First-principles data

1. RhTa (Cmmm): HSE06 mean Fermi velocity 5.994 10⁵ m/s